Simulation summary

## Sc3 Tc1 in Fm-3m
r²SCAN results
total magnetic moment per atom: 0.0 μ_B/atom

## Na2 Se2 Zn1 in I-42d
r²SCAN results
total magnetic moment per atom: 0.0 μ_B/atom

## Mg2Al in P-62m
PBE results
total magnetic moment per atom: 0.0 μ_B/atom

## Cu1 O2 Rb1 in Cmcm
r²SCAN results
total magnetic moment per atom: 0.0 μ_B/atom

## Bi2PoTe2 in P-3m1
r2SCAN+D4 results
total magnetic moment per atom: 0.0 μ_B/atom

## Br6 Te1 Tl2 in P4/mnc
r2SCAN+rVV10 results
total magnetic moment per atom: 0.0 μ_B/atom

## Rb2HgS2 in Pbam
r2SCAN+rVV10 results
total magnetic moment per atom: 0.0 μ_B/atom

## Au3 Na1 Rb2 Sb2 in R-3m
r2SCAN+rVV10 results
total magnetic moment per atom: 0.0 μ_B/atom

## Ge1 K2 Se4 Ti1 in Fddd
r2SCAN+rVV10 results
total magnetic moment per atom: 0.0 μ_B/atom

## marcasite-type osmium diphosphide
r²SCAN results
total magnetic moment per atom: 0.0 μ_B/atom

## BaCO3 in R3m
optB86b-vdW results
total magnetic moment per atom: 0.0 μ_B/atom

## C3 La1 N1 Th3 in Pm-3m
PBE results
total magnetic moment per atom: 0.0 μ_B/atom